Calculated properties

Calculations on (cyclopentadienyl)indium adsorbed on a full inhibitor layer of butanethiol (bound by BuSH → C4H9S* + ½ H2; 5.9 per nm²) on bare Mo(110) slab (1.54 nm² surface unit cell) with optB88-vdW//r2SCAN+rVV10 (remark: not checked against measurements) yield an adsorption energy of the intact molecule, negative when bound of -0.37 eV. With rev-vdW-DF2//r2SCAN+rVV10, we obtain for HfCl4 adsorbed on a full inhibitor layer of (dimethylamino)trimethylsilane (bound by SiMe3(NMe2) → SiC5H14N* + ½ H2; 2.2 per nm²), less one molecule per cell, on bare Ru(10-10) slab (0.92 nm² surface unit cell) (remark: not checked against measurements; its electronic state is in doubt; r2SCAN+rVV10's magnetism here may be an artefact) an adsorption energy of the intact molecule, negative when bound of -3.23 eV. With HSE06-D3(BJ)//r2SCAN+rVV10, we obtain for H2O adsorbed on a full inhibitor layer of isopropanol (bound by iPrOH + OH* → C3H7O* + H2O; 5.0 per nm²) on a-HfO2 slab with 6.7 surface OH per nm² (1.19 nm² surface unit cell) (remark: r2SCAN+rVV10 missed its lab check on layers' densities and losses; one patch of a glass that a learned potential made) an adsorption energy of the intact molecule, negative when bound of -0.71 eV. Calculations on HfCl4 adsorbed on a full inhibitor layer of butanethiol (bound by BuSH → C4H9S* + ½ H2; 6.1 per nm²) on bare W(110) slab (1.48 nm² surface unit cell) with rev-vdW-DF2//r2SCAN+rVV10 (remark: not checked against measurements) yield an adsorption energy of the intact molecule, negative when bound of -0.28 eV. With r2SCAN+rVV10, we obtain for H2 adsorbed on Si(100)-(2×1), with one H on each dimer atom, carrying the product of Ru(dmbd)(CO)3 → Ru(dmbd)(CO)2* + CO (1.18 nm² surface unit cell) (remark: not checked against measurements) an adsorption energy of the intact molecule, negative when bound of -0.07 eV. With optB88-vdW//r2SCAN+rVV10, we obtain for dicarbonyl(methylcyclopentadienyl)(nitrosyl)molybdenum adsorbed on a full inhibitor layer of acetic acid (bound by AcOH + OH* → C2H3O2* + H2O; 3.4 per nm²) on a-SiO2 slab with 4.1 surface OH per nm² (1.45 nm² surface unit cell) (remark: not checked against measurements; one patch of a glass that a learned potential made; the slab has a lower form) an adsorption energy of the intact molecule, negative when bound of -0.96 eV. Calculations on tricarbonyl(trimethylenemethane)ruthenium adsorbed on a full inhibitor layer of thiophene (bound by thiophene → C4H3S* + ½ H2; 4.7 per nm²), less one molecule per cell, on bare Cu(111) slab (1.48 nm² surface unit cell) with rev-vdW-DF2//r2SCAN+rVV10 (remark: not checked against measurements; the inhibitors move aside, over an unknown barrier) yield an adsorption energy of the intact molecule, negative when bound of -0.56 eV. Calculations on Mo(CO)6 adsorbed on TiN (100), bare (1.16 nm² surface unit cell) with optB88-vdW//r2SCAN+rVV10 (remark: not checked against measurements) yield an adsorption energy of the intact molecule, negative when bound of -1.33 eV. With optB88-vdW//r2SCAN+rVV10, we obtain for H2 adsorbed on amorphous Si3N4 with 4.3 NH2 and 4.3 NH per nm², carrying the product of N-H* + MoO2(acac)2 → N-MoO2(acac)* + Hacac (2.33 nm² surface unit cell) (remark: not checked against measurements; one patch of a glass that a learned potential made; the precursor's own reaction is doubtful; the reference surface relaxed to a lower form; the slab has a lower form) an adsorption energy of the intact molecule, negative when bound of -0.08 eV. Calculations on MoCl5 adsorbed on a full inhibitor layer of butanethiol (bound by BuSH + OH* → C4H9S* + H2O; 3.8 per nm²) on disordered RuO2 on Ru(0001) with an OH density of 3.8 nm⁻² (ruthenium native-oxide model) (1.57 nm² surface unit cell) with optB88-vdW//r2SCAN+rVV10 (remark: not checked against measurements; its electronic state is in doubt; one patch of a glass that a learned potential made; the adsorbed precursor is ionized, so this holds only at about one per cell) yield an adsorption energy of the intact molecule, negative when bound of -1.38 eV. With r2SCAN+rVV10, we obtain for MoCl5 adsorbed on a full inhibitor layer of butylphosphonic acid (bound by BuPO3H2 → PC4H10O3* + ½ H2; 5.2 per nm²), less one molecule per cell, on uncovered cubic TaN(100) in a distorted form (1.54 nm² surface unit cell) (remark: not checked against measurements; the adsorbed precursor is ionized, so this holds only at about one per cell; the ideal slab's distortion is peculiar to this cell; the reference layer relaxed to a lower form) an adsorption energy of the intact molecule, negative when bound of -2.45 eV. Calculations on H2 adsorbed on Cu2O(100) with 5.6 bridging OH per nm² (a model of copper's native oxide), carrying the product of O-H* + Mo(NtBu)2(NMe2)2 → O-Mo(NtBu)2(NMe2)* + HNMe2 (1.43 nm² surface unit cell) with HSE06-D3(BJ)//r2SCAN+rVV10 (remark: not checked against measurements) yield an adsorption energy of the intact molecule, negative when bound of -0.12 eV. Calculations on tricarbonyl(trimethylenemethane)ruthenium adsorbed on a full inhibitor layer of ethanol (bound by EtOH + OH* → C2H5O* + H2O; 5.7 per nm²), less one molecule per cell, on wurtzite CoO(0001) with 5.7 bridging OH per nm² (a model of cobalt's native oxide) (1.40 nm² cell) with HSE06-D3(BJ)//r2SCAN+rVV10 (remark: not checked against measurements) yield an adsorption energy of the intact molecule, negative when bound of -0.41 eV. Calculations on MoO2Cl2 adsorbed on a full inhibitor layer of trimethoxy(phenyl)silane (bound by SiPh(OMe)3 + H* → SiC8H11O2* + CH4O; 1.8 per nm²) on a-Al2O3 slab with 7.2 surface OH per nm² (1.11 nm² surface unit cell) with optB88-vdW//r2SCAN+rVV10 (remark: not checked against measurements; one patch of a glass that a learned potential made; the slab has a lower form) yield an adsorption energy of the intact molecule, negative when bound of -0.82 eV. With rev-vdW-DF2//r2SCAN+rVV10, we obtain for MoCl5 adsorbed on a full inhibitor layer of butanethiol (bound by BuSH → C4H9S* + ½ H2; 5.4 per nm²), less one molecule per cell, on bare Pt(111) (1.67 nm² cell) (remark: not checked against measurements; the inhibitors move aside, over an unknown barrier) an adsorption energy of the intact molecule, negative when bound of -1.26 eV. With r2SCAN+rVV10, we obtain for tetrakis(dimethylamido)hafnium adsorbed on a full inhibitor layer of (dimethylamino)trimethylsilane (bound by SiMe3(NMe2) + H* → SiC3H9* + C2H7N; 2.5 per nm²), less one molecule per cell, on a-Si2N2O with NH2, OH and NH surface densities of 1.7, 3.4 and 3.4 nm⁻² (1.18 nm² surface unit cell) (remark: not checked against measurements; one patch of a glass that a learned potential made; the slab has a lower form) an adsorption energy of the intact molecule, negative when bound of -0.83 eV. Calculations on (dimethylamino)trimethylsilane adsorbed on bare Rh(111) slab (0.99 nm² surface unit cell) with RPBE//r2SCAN+rVV10 (remark: not checked against measurements; its electronic state is in doubt; r2SCAN+rVV10's magnetism here may be an artefact) yield an adsorption energy of the intact molecule, negative when bound of 0.64 eV.